When Tl2Cd2Pt3S6 (R-3m) is calculated with r²SCAN+rVV10, the magnetic moment is 0.00 μB/atom.